First-principles data

Q: What does the study of a defect (r2SCAN, against HSE06's band edges) give for interstitial Cu in Sr2GeO4 [Pna21]?
A: The defect formation energy for a midgap Fermi level, minimized over the allowed atomic chemical potentials is 1.80 eV and the Cu_i formation energy (EF at midgap, elemental Cu reference) is 1.80 eV.

Q: What does RPBE give for InSb2Se4 [R-3m] (remark: on (0001))?
A: The RPBE electric double-layer capacitance is 13.1 μF/cm² and the RPBE potential of zero charge U_PZC is -0.14 V.

Task: estimate the r2SCAN result for tetragonal Mg-V-Ga compound MgV2Ga4 [I4/mmm, #139].
Answer: average volume per atom 15.9 Å3/atom

Q: What does r2SCAN+U give for trigonal As1 Ni1 O3 [P-31m, #162] (remark: without LO-TO splitting)?
A: The top zone-centre optical mode is 824 1/cm.

Q: What does r2SCAN give for the (101) surface of orthorhombic Y-Pd-Ga compound Y2Pd4Ga3 [Cmce, #64]?
A: The r²SCAN ΔE_ads(C) is 2.725 eV, the ΔE_CH3* (r2SCAN) is 0.24 eV and the difference in adsorption energy (C minus CH3) at the r2SCAN level is 2.48 eV.

Q: What does r2SCAN give for the (102) surface of tetragonal lanthanum indium oxide LaInO [P4/nmm, #129]?
A: The γ_surf is 0.64 J/m^2.

Q: What does r2SCAN give for tetragonal Rh-V-Sn compound Rh2VSn [I4/mmm, #139]?
A: The ρ is 10.23 g/cm3, the decomposition energy ΔEd (compound minus competing phases) is -24 meV/atom, the E_coh per atom is 5.19 eV/atom and the total density of states (TDOS) at EF is 0.37 per eV per atom.

Task: estimate the r2SCAN result for interstitial S in Hf5CN4 [R-3m].
Answer: change in total cell magnetisation on addition of one sulfur atom 0.00 μB